| crystal | space group | method | remark | result |
|---|---|---|---|---|
| Fe2CrMn | Immm, No. 71 | PET-OMat-S (machine-learned potential) | - | stiffness matrix element C44 111.7 GPa; ν (Hill average) 0.291; longitudinal sound velocity vl (polycrystalline) 5.567 km s⁻¹; vt (polycrystal) 3.021 km s⁻¹; Debye characteristic temperature from elastic data 447.6 K |
| MgRuRhSi | F-43m | DFT-PBEsol | - | stiffness matrix element C44 92.36 GPa; ν (Hill average) 0.286; longitudinal sound velocity vl (polycrystalline) 6.507 km s⁻¹; vt (polycrystal) 3.564 km s⁻¹; Debye characteristic temperature from elastic data 502.8 K |
| CoPd2Ni4 | R3m | EAM (force field) | - | stiffness matrix element C44 51.22 GPa; ν (Hill average) 0.333; longitudinal sound velocity vl (polycrystalline) 4.859 km s⁻¹; vt (polycrystal) 2.432 km s⁻¹; Debye characteristic temperature from elastic data 351.8 K |
| Sc2NS | P6_3/mmc, No. 194 | PET-MAD-S 1.6 (machine-learned potential) | - | stiffness matrix element C44 116.7 GPa; ν (Hill average) 0.177; longitudinal sound velocity vl (polycrystalline) 8.518 km s⁻¹; vt (polycrystal) 5.338 km s⁻¹; Debye characteristic temperature from elastic data 722.2 K |
| Hf2PdCu2 | P4/mbm | SevenNet-l3i5 (machine-learned potential) | doubtful: it relaxed to a cell whose proportions differ from the given one's by over 8% | stiffness matrix element C44 50.07 GPa; ν (Hill average) 0.389; longitudinal sound velocity vl (polycrystalline) 4.214 km s⁻¹; vt (polycrystal) 1.799 km s⁻¹; Debye characteristic temperature from elastic data 237.9 K |
| PbSnO3 (lead metastannate) | R3c, No. 161 | MACE-MPA-0 (machine-learned potential) | - | stiffness matrix element C44 54.24 GPa; ν (Hill average) 0.276; longitudinal sound velocity vl (polycrystalline) 4.625 km s⁻¹; vt (polycrystal) 2.573 km s⁻¹; Debye characteristic temperature from elastic data 352.5 K |
| Na2TlPO4 | I-42m | MACE-MPA-0 (machine-learned potential) | - | stiffness matrix element C44 9.06 GPa; ν (Hill average) 0.381; longitudinal sound velocity vl (polycrystalline) 3.707 km s⁻¹; vt (polycrystal) 1.626 km s⁻¹; Debye characteristic temperature from elastic data 220.5 K |
| Mg2Sc3Zr | P4/mmm, No. 123 | PET-MAD-S 1.6 (machine-learned potential) | - | stiffness matrix element C44 45.51 GPa; ν (Hill average) 0.304; longitudinal sound velocity vl (polycrystalline) 5.095 km s⁻¹; vt (polycrystal) 2.705 km s⁻¹; Debye characteristic temperature from elastic data 312.6 K |
| ScV2B6 | P6/mmm, No. 191 | SevenNet-l3i5 (machine-learned potential) | - | stiffness matrix element C44 140.2 GPa; ν (Hill average) 0.244; longitudinal sound velocity vl (polycrystalline) 10.04 km s⁻¹; vt (polycrystal) 5.841 km s⁻¹; Debye characteristic temperature from elastic data 947.3 K |
| HfAuIn | P-6m2, No. 187 | MACE-MPA-0 (machine-learned potential) | - | stiffness matrix element C44 50.65 GPa; ν (Hill average) 0.337; longitudinal sound velocity vl (polycrystalline) 3.713 km s⁻¹; vt (polycrystal) 1.841 km s⁻¹; Debye characteristic temperature from elastic data 225.8 K |
| Fe6Co2Pd3Ni | P4mm, No. 99 | EAM (force field) | doubtful: it relaxed to a cell whose proportions differ from the given one's by over 8% | stiffness matrix element C44 102.5 GPa; ν (Hill average) 0.390 |
| Cs3AgO | P63/mmc | DFT-PBEsol | - | stiffness matrix element C44 1.65 GPa; highest Gamma-point phonon wavenumber of the calculated cell 314.8 cm^-1; ν (Hill average) 0.285; longitudinal sound velocity vl (polycrystalline) 1.715 km s⁻¹; vt (polycrystal) 0.941 km s⁻¹; Debye characteristic temperature from elastic data 92.42 K |
| Pt5Cu3 | R-3m, No. 166 | PET-OMat-S (machine-learned potential) | - | stiffness matrix element C44 56.65 GPa; ν (Hill average) 0.349; longitudinal sound velocity vl (polycrystalline) 4.321 km s⁻¹; vt (polycrystal) 2.079 km s⁻¹; Debye characteristic temperature from elastic data 286.2 K |
| Sc2RhZn | P4/mmm | PET-OMat-S (machine-learned potential) | - | stiffness matrix element C44 55.33 GPa; ν (Hill average) 0.307; longitudinal sound velocity vl (polycrystalline) 5.079 km s⁻¹; vt (polycrystal) 2.679 km s⁻¹; Debye characteristic temperature from elastic data 341.6 K |
| ZrTiCu | P4/nmm | MACE-MPA-0 (machine-learned potential) | - | stiffness matrix element C44 52.60 GPa; ν (Hill average) 0.334; longitudinal sound velocity vl (polycrystalline) 4.869 km s⁻¹; vt (polycrystal) 2.431 km s⁻¹; Debye characteristic temperature from elastic data 313.1 K |
| Pt2ZnGa2 | P-3m1, No. 164 | PET-MAD-S 1.6 (machine-learned potential) | - | stiffness matrix element C44 52.79 GPa; ν (Hill average) 0.344 |
| CoPd2Ni5 | R3m | EAM (force field) | - | stiffness matrix element C44 52.39 GPa; ν (Hill average) 0.331 |
| RuRh2Co | P4/mmm, No. 123 | DFT (r2SCAN) | doubtful | stiffness matrix element C44 181.2 GPa; ν (Hill average) 0.253; longitudinal sound velocity vl (polycrystalline) 6.281 km s⁻¹; vt (polycrystal) 3.612 km s⁻¹; Debye characteristic temperature from elastic data 506.1 K |
| ZrNbCGe | P-3m1, No. 164 | PET-OMat-S (machine-learned potential) | - | stiffness matrix element C44 136.9 GPa; ν (Hill average) 0.233; longitudinal sound velocity vl (polycrystalline) 6.605 km s⁻¹; vt (polycrystal) 3.896 km s⁻¹; Debye characteristic temperature from elastic data 515.2 K |
| BaSr2Zn | P4mm, No. 99 | PET-OMAD-S (machine-learned potential) | - | stiffness matrix element C44 11.27 GPa; ν (Hill average) 0.205; longitudinal sound velocity vl (polycrystalline) 2.761 km s⁻¹; vt (polycrystal) 1.681 km s⁻¹; Debye characteristic temperature from elastic data 159.9 K |
| Fe4CoSi | P4/mmm | MACE-MPA-0 (machine-learned potential) | - | stiffness matrix element C44 141.4 GPa; ν (Hill average) 0.288; longitudinal sound velocity vl (polycrystalline) 6.795 km s⁻¹; vt (polycrystal) 3.706 km s⁻¹; Debye characteristic temperature from elastic data 546.6 K |
| CaAgF3 | R3c | SevenNet-l3i5 (machine-learned potential) | - | stiffness matrix element C44 19.92 GPa; ν (Hill average) 0.360; longitudinal sound velocity vl (polycrystalline) 4.392 km s⁻¹; vt (polycrystal) 2.051 km s⁻¹; Debye characteristic temperature from elastic data 270.7 K |
| ZnSn2Bi | R3m, No. 160 | PET-MAD-S 1.6 (machine-learned potential) | - | stiffness matrix element C44 20.46 GPa; ν (Hill average) 0.372; longitudinal sound velocity vl (polycrystalline) 2.959 km s⁻¹; vt (polycrystal) 1.334 km s⁻¹; Debye characteristic temperature from elastic data 149.2 K |
| chalcopyrite silver aluminum disulfide | I-42d, No. 122 | DFT-PBEsol | - | stiffness matrix element C44 25.11 GPa; ν (Hill average) 0.372; longitudinal sound velocity vl (polycrystalline) 5.077 km s⁻¹; vt (polycrystal) 2.291 km s⁻¹; Debye characteristic temperature from elastic data 280.0 K |
| Ti3MoGa2 | P4/mmm, No. 123 | SevenNet-0 (machine-learned potential) | - | stiffness matrix element C44 35.42 GPa; ν (Hill average) 0.423; longitudinal sound velocity vl (polycrystalline) 4.891 km s⁻¹; vt (polycrystal) 1.786 km s⁻¹; Debye characteristic temperature from elastic data 239.1 K |
| V3P | I-4 | PET-OMat-S (machine-learned potential) | - | stiffness matrix element C44 90.06 GPa; ν (Hill average) 0.291; longitudinal sound velocity vl (polycrystalline) 7.228 km s⁻¹; vt (polycrystal) 3.924 km s⁻¹; Debye characteristic temperature from elastic data 555.9 K |
| Rh3Pt5 | I4/mmm, No. 139 | PET-OMAD-S (machine-learned potential) | - | stiffness matrix element C44 125.8 GPa; ν (Hill average) 0.326 |
| Ti2Cr2C3 | R-3m, No. 166 | MACE-MPA-0 (machine-learned potential) | doubtful: the cell is unstable against strain in DFT | stiffness matrix element C44 49.97 GPa; ν (Hill average) 0.334; longitudinal sound velocity vl (polycrystalline) 7.564 km s⁻¹; vt (polycrystal) 3.779 km s⁻¹; Debye characteristic temperature from elastic data 576.5 K |
| Ta2Ru3IrAl2 | P4mm, No. 99 | PET-OMAD-S (machine-learned potential) | - | stiffness matrix element C44 121.6 GPa; ν (Hill average) 0.322; longitudinal sound velocity vl (polycrystalline) 5.234 km s⁻¹; vt (polycrystal) 2.681 km s⁻¹; Debye characteristic temperature from elastic data 367.1 K |
| Ca2Cu3Ge | P6_3/mmc, No. 194 | PET-MAD-S 1.6 (machine-learned potential) | - | stiffness matrix element C44 34.14 GPa; ν (Hill average) 0.268; longitudinal sound velocity vl (polycrystalline) 4.694 km s⁻¹; vt (polycrystal) 2.641 km s⁻¹; Debye characteristic temperature from elastic data 337.4 K |
| ordered BaS0.8Te0.2 | I4/m, No. 87 | PET-OMAD-S (machine-learned potential) | - | stiffness matrix element C44 14.46 GPa; highest Gamma-point phonon wavenumber of the calculated cell 203.7 cm^-1; ν (Hill average) 0.265; longitudinal sound velocity vl (polycrystalline) 3.921 km s⁻¹; vt (polycrystal) 2.216 km s⁻¹; Debye characteristic temperature from elastic data 226.7 K |
| CsK2I3 | I4/mmm, No. 139 | hybrid DFT (HSE06) | - | stiffness matrix element C44 3.13 GPa; ν (Hill average) 0.283; longitudinal sound velocity vl (polycrystalline) 2.271 km s⁻¹; vt (polycrystal) 1.249 km s⁻¹; Debye characteristic temperature from elastic data 111.8 K |